First-principles data

r2SCAN with HSE06 band edges run on GaAl₇N₈ [Cm, No. 8], Cr_Al defect, ordered alloy, 4b site with 4 N nearest neighbors at an average distance of 1.89 Å, under the growth conditions most favorable for the defect, Δμ_Cr = -0.46 eV and Δμ_Al = -1.97 eV relative to the elemental phases (remark: not checked against measurements) finished: formation energy with Fermi level at valence band top (charge +2) = -1.66 eV, formation energy with Fermi level at valence band top (charge +1) = -1.06 eV, formation energy with Fermi level at valence band top (charge 0) = 1.74 eV, formation energy with Fermi level at valence band top (charge -1) = 5.71 eV, formation energy with Fermi level at valence band top (charge -2) = 10.79 eV, formation energy with Fermi level in mid gap = 1.56 eV
r2SCAN with HSE06 band edges + a polaron self-interaction correction run on ZnInGaO4 [R3m], Sr on In's site, in the growth that favours it most, with chemical potentials relative to the elements of -5.3 eV for Sr and -2.98 eV for In (remark: not checked against measurements) finished: formation energy with Fermi level at valence band top (charge 0) = 2.70 eV
r2SCAN with HSE06 band edges run on CuAu-ordered GaAlAs2 [P-4m2], interstitial K, an ordered alloy, in the growth that favours it most, with chemical potentials relative to the elements of -0.83 eV for K (remark: a lower state may be missing; not checked against measurements) finished: formation energy with Fermi level at valence band top (charge +1) = 2.50 eV, formation energy with Fermi level in mid gap = 3.43 eV
r2SCAN with HSE06 band edges run on 2H-AlN, Wᵢ defect, under the most favourable growth conditions for the dopant, Δμ_W = 0 eV relative to the elemental phase (remark: a lower state may be missing; not checked against measurements) finished: formation energy with Fermi level at valence band top (charge +1) = 7.93 eV, formation energy with Fermi level at valence band top (charge 0) = 11.84 eV
r2SCAN with HSE06 band edges run on zircon-type HfSiO₄, Clᵢ defect, under the most favourable growth conditions for the dopant, Δμ_Cl = -1.2 eV relative to the elemental phase (remark: a lower state may be missing; not checked against measurements) finished: formation energy with Fermi level at valence band top (charge +2) = 4.14 eV, formation energy with Fermi level at valence band top (charge +1) = 4.88 eV, formation energy with Fermi level at valence band top (charge 0) = 7.49 eV, formation energy with Fermi level at valence band top (charge -1) = 10.15 eV, formation energy with Fermi level at valence band top (charge -2) = 16.63 eV, formation energy with Fermi level in mid gap = 6.53 eV
r2SCAN+rVV10 with HSE06 band edges run on cristobalite-like GeSe₂ [I-42d, No. 122], P_Se defect, best-case growth conditions for incorporation, μ_P = -0.03 eV and μ_Se = -0.42 eV with the elemental standard states as zero (remark: not checked against measurements) finished: formation energy with Fermi level at valence band top (charge +1) = 0.77 eV, formation energy with Fermi level at valence band top (charge 0) = 1.12 eV, formation energy with Fermi level at valence band top (charge -1) = 2.23 eV, formation energy with Fermi level in mid gap = 1.04 eV
r2SCAN with HSE06 band edges run on tetragonal PbTiO₃ [P4mm, No. 99], Si_Ti defect, best-case growth conditions for incorporation, μ_Si = -6.96 eV and μ_Ti = -7.85 eV with the elemental standard states as zero (remark: not checked against measurements) finished: formation energy with Fermi level at valence band top (charge 0) = 1.44 eV, formation energy with Fermi level in mid gap = 1.44 eV
r2SCAN with HSE06 band edges run on B-Ta₂O₅, Se_O defect, occupying the 8f lattice site, whose first shell has 2 tantalum atoms at 1.92 Å on average, under growth best suited to forming it, with element-referenced chemical potentials of -0.18 eV (selenium) and -3.35 eV (oxygen) (remark: an unsure finite-size correction; not checked against measurements) finished: formation energy with Fermi level at valence band top (charge +6) = -11.44 eV, formation energy with Fermi level at valence band top (charge +5) = -9.36 eV
r2SCAN with HSE06 band edges + a polaron self-interaction correction run on HfZrO₄ [P-1, No. 2], In_Zr defect, chemically ordered alloy, growth conditions giving the lowest formation energy, Δμ(In) = -2.98 eV, Δμ(Zr) = -9.04 eV with respect to elemental In and Zr (remark: not checked against measurements) finished: formation energy with Fermi level at valence band top (charge 0) = 2.04 eV
r2SCAN with HSE06 band edges run on alpha-Al₂O₃ [R-3c, No. 167], Znᵢ defect, under the most favourable growth conditions for the dopant, Δμ_Zn = 0 eV relative to the elemental phase (remark: a lower state may be missing; an unsure finite-size correction; not checked against measurements) finished: formation energy with Fermi level at valence band top (charge -4) = 42.54 eV
r2SCAN+rVV10 with HSE06 band edges + a hydrogenic model with r2SCAN's band mass run on zinc-blende InP [F-43m], Se on P's site, in the growth that favours it most, with chemical potentials relative to the elements of -1.31 eV for Se and -0.71 eV for P (remark: not checked against measurements) finished: formation energy with Fermi level at valence band top (charge 0) = 0.61 eV
r2SCAN with HSE06 band edges run on 3C-SiC, Wᵢ defect, under the most favourable growth conditions for the dopant, Δμ_W = -0.15 eV relative to the elemental phase (remark: a lower state may be missing; an unsure finite-size correction; not checked against measurements) finished: formation energy with Fermi level at valence band top (charge +4) = 6.79 eV, formation energy with Fermi level at valence band top (charge +3) = 7.19 eV
r2SCAN with HSE06 band edges run on corundum-type Ga₂O₃, S_O defect, best-case growth conditions for incorporation, μ_S = 0 eV and μ_O = -2.1 eV with the elemental standard states as zero (remark: an unsure finite-size correction; not checked against measurements) finished: formation energy with Fermi level at valence band top (charge +6) = -7.46 eV, formation energy with Fermi level at valence band top (charge +5) = -6.36 eV
r2SCAN+rVV10 with HSE06 band edges run on In₃AlAs₄ [P-43m, No. 215], Ti_Al defect, chemically ordered alloy, growth conditions giving the lowest formation energy, Δμ(Ti) = -1.46 eV, Δμ(Al) = -0.49 eV with respect to elemental Ti and Al (remark: not checked against measurements) finished: formation energy with Fermi level at valence band top (charge +1) = 0.75 eV, formation energy with Fermi level at valence band top (charge 0) = 1.55 eV, formation energy with Fermi level at valence band top (charge -1) = 2.88 eV, formation energy with Fermi level in mid gap = 1.27 eV
r2SCAN with HSE06 band edges run on cubic Sc₂O₃ [Ia-3, No. 206], P_O defect, best-case growth conditions for incorporation, μ_P = 0 eV and μ_O = -4.17 eV with the elemental standard states as zero (remark: not checked against measurements) finished: formation energy with Fermi level at valence band top (charge +3) = -4.72 eV, formation energy with Fermi level at valence band top (charge +2) = -1.57 eV, formation energy with Fermi level at valence band top (charge +1) = 0.50 eV, formation energy with Fermi level at valence band top (charge 0) = 4.14 eV, formation energy with Fermi level at valence band top (charge -1) = 7.46 eV, formation energy with Fermi level in mid gap = 3.35 eV
r2SCAN with HSE06 band edges run on BN [F-43m, No. 216], Cuᵢ defect, under the most favourable growth conditions for the dopant, Δμ_Cu = 0 eV relative to the elemental phase (remark: a lower state may be missing; not converged with the cell's size; not checked against measurements) finished: formation energy with Fermi level at valence band top (charge -1) = 18.83 eV